[r2SCAN+rVV10] RbIn2TaBr8 (P2/m): calculated SOC-corrected minimum direct gap = 0.53 eV
[r²SCAN] M'-lutetium tantalate: calculated SOC-corrected minimum direct gap = 4.84 eV
[r2SCAN+rVV10] HgSb2F12 (P-1): calculated SOC-corrected minimum direct gap = 3.67 eV
[r2SCAN+rVV10] Bi2In4S9 (P2_1/m): calculated SOC-corrected minimum direct gap = 1.78 eV
[r²SCAN] AuAsO4 (C2/c): calculated SOC-corrected minimum direct gap = 2.46 eV
[r²SCAN] strontium gallium tantalate (I4/m): calculated SOC-corrected minimum direct gap = 4.50 eV
[r2SCAN+rVV10] ordered Ba0.25Ca0.75I2 (R-3m): calculated SOC-corrected minimum direct gap = 3.50 eV
[r2SCAN+rVV10] Rb2Hg3S4 (Ibam): calculated SOC-corrected minimum direct gap = 2.10 eV
[r2SCAN+rVV10] RhIrBr6 (C2): calculated SOC-corrected minimum direct gap = 1.33 eV
[r2SCAN+rVV10] ordered CdTe0.75Se0.25 (R3m): calculated SOC-corrected minimum direct gap = 0.52 eV
[r2SCAN+rVV10] SrBi2S4 (R-3m): calculated SOC-corrected minimum direct gap = 0.77 eV
[r2SCAN+rVV10] TlGa2PaCl8 (P2/m): calculated SOC-corrected minimum direct gap = 1.03 eV
[r2SCAN+rVV10] C18H20Cu2I2N2O4S2 (P-1): calculated SOC-corrected minimum direct gap = 0.25 eV